Calculated properties

The etch step *Ga + *PH2 + HCl(g) → *Ga-Cl + PH3(g) (HCl turning PH2 into PH3; once the site has reacted with 2 HCl) on bare GaP(110) (1.25 nm² cell) was studied in r2SCAN+rVV10, where its ZPE correction to E$_{ads}$ before reaction equals 0.05 eV and its ZPE correction to the reaction energy (separated reactants → separated products) equals -0.01 eV.
The reaction O-GaEt2* + H → O-GaEt(CH2CH2)* + H2 (hydrogen abstraction by a radical; following O-H* + GaEt3 → O-GaEt2* + C2H6; the grafted Ga is bonded to one O and one OH of the surface) on α-cristobalite SiO$_{2}$(101) slab with 4.9 single Si–OH groups per square nanometer of surface (1.63 nm² cell) was studied in r2SCAN+rVV10 (remark: no other adsorption site was searched), where its change in zero-point energy upon adsorption, before any reaction equals 0.00 eV.
The ligand transfer F* + HCOOH → HCOO* + HF, which hands HCOO to a top In atom (originally bonded to 3 O and 3 F) on F-covered bixbyite In$_{2}$O$_{3}$(111) with 3.4 F atoms per nm² (1.78 nm² cell) was studied in r2SCAN+rVV10 (remark: the reagent may bind far more strongly at the surface's O), where its ZPE correction to E$_{ads}$ before reaction equals -0.02 eV.
The etch step (*N)SnF3 + HCl(g) → *NH + SnClF3(g) (HCl breaking the last Sn-N back bond; once the site has reacted with 2 HF; Sn in place of the reacting Si atom; the site also has a dative bond to *NH; the site also has a dative bond to *NH2) on β-Si$_{3}$N$_{4}$(0001) slab capped with 6.0 NH$_{2}$/nm² and 6.0 NH/nm² (1.50 nm² cell) was studied in r2SCAN+rVV10 (remark: a proton is already shared or passed in the adsorbed state), where its ΔE$_{ZPE}$ of adsorption into the pre-reaction state equals 0.16 eV.